DFT results

When B19 TiPt (Pmma) (+3% uniaxial deformation along [001]) is calculated with DFT-r2SCAN, the distance from titanium to the furthest atom in its first coordination sphere is 3.020 Å and the mean transverse normal strain is -0.758 %.